DFT results

crystal  space group  theory  elastic Debye temperature θ_D [K]
NbZrTa2N4  Pmm2  GGA-PBEsol  618.1
ordered Cd0.2Zn0.8S0.2Se0.8  #119  GGA-PBEsol  260.6
Sc2NiGa  P4/mmm  HSE  383.3
HfTi2Au2NiAl3  #38  GGA-PBEsol  334.2
Cs2HgSnS4  #5  GGA-PBEsol  142.6
Sc6Zn2CO  #225  GGA-PBEsol  535.6
Zr2Fe2Al  #71  HSE12  379.6
ZrCuNi3Ga  #160  PET-OMat-S (machine-learned potential)  365.2
B27 TiSi  -  r²SCAN  667.4
Sr3GeO  #74  GGA-PBEsol  259.3
NbSi4C5  #44  r²SCAN  857.1
CaS2  #71  LC-ωPBE  282.7
ZnGa2SnN4  #121  GGA-PBEsol  519.4
LiCuGa2Se4  #121  GGA-PBEsol  259.1
CsMg4As3  #123  r²SCAN  264.6
Cs2NiBr5  #107  r²SCAN  115.8